First-principles data

* underdense amorphous InGaZnO4 of density 5.24 g/cm³, O atom (bonded to 1 In and 2 Ga; 3.29 Å from the defect) at an O vacancy (charge +2; the missing O was bonded to 2 Ga and 1 Zn; nearest metals Ga at 2.3 Å, Ga at 2.8 Å, Zn at 3.4 Å and In at 4.0 Å): HSE06 on r2SCAN geometries (remark: such values missed their lab check; a learned potential made the glass) ¹⁷O C_Q 4.85 MHz